Calculated properties

Task: estimate the rev-vdW-DF2 result for the elementary step CH3CCH* → CH2CCH* + H* at the Al/Ru-terminated (110) surface of RuAl (remark: not checked against measurements).
Answer: reaction energy with each species adsorbed separately 0.31 eV